Calculated properties

Compound & Space group & Theory & Result \\
\hline
cubic Cu2ZrGa & Fm-3m & DFT-r2SCAN & reflectivity at 450 nm 47 %; reflectivity at 550 nm 44 %; reflectivity at 633 nm 48 %; reflectivity at 650 nm 48 % \\
C14H14N2S3 & P-1 & r2SCAN+rVV10 & hole mass along an axis tilted 9° from [1−10] 0.64 m_0; hole mass along an axis tilted 20° from [110] 6.5 m_0 \\
orthorhombic CaCuScTeS2 & Cmcm & DFT-r2SCAN & hole eff. mass (a direction) 0.18 m_0; hole mass parallel to the c-axis 0.88 m_0; effective hole mass parallel to b 9.4 m_0 \\
cubic AgNi2S4 & Fd-3m & DFT-r2SCAN & mean Bader atomic volume of silver 20.1 Å3; mean Bader atomic volume of nickel 9.6 Å3; mean Bader atomic volume of sulfur 19.9 Å3 \\
HfNbAu & P4/nmm & DFT-r2SCAN & DOS at the Fermi level (SOC included) 0.78 per eV per atom \\
cubic PtIn6Ga2O8 & Fm-3m & r2SCAN shifted to the HSE06 gap & direct-transition absorption coefficient α(589 nm) 5.6 per μm; ideal PCE at 0.5 μm absorber thickness (direct transitions only) 28.3 % \\
rhombohedral Cs2Pa(BO3)2 & R-3m & DFT-HSE06 & calculated band gap 2.91 eV \\
tetragonal Sr2PdPt3Ga4 & P-4m2 & DFT-r2SCAN & distance between the nearest platinum and gallium atoms 2.52 angstrom; distance between the nearest palladium and gallium atoms 2.53 angstrom; distance between the nearest strontium and palladium atoms 3.34 angstrom \\
tetragonal Cs2HgCl2F2 & I4/mmm & r2SCAN with spin–orbit coupling & r2SCAN gap with SOC 2.69 eV \\
tetragonal CoRuZnGa & I-4m2 & DFT-r2SCAN & imaginary dielectric function ε2 (interband only) at 0.5 eV 41; imaginary dielectric function ε2 (interband only) at 0.75 eV 35; imaginary dielectric function ε2 (interband only) at 1 eV 35; imaginary dielectric function ε2 (interband only) at 1.25 eV 32; imaginary dielectric function ε2 (interband only) at 1.5 eV 27; imaginary dielectric function ε2 (interband only) at 2 eV 18 \\
tetragonal Hf2TiPd9 & P4/mmm & DFT-r2SCAN & magnetization M 0.02 μB/atom \\
rhombohedral MgTi3Co4 & R-3m & DFT-r2SCAN & shear modulus 91.2 GPa; E 226 GPa; Poisson's coefficient ν 0.24; density 6.34 g/cc; bulk modulus (K) 145 GPa; universal anisotropic index 0.00 \\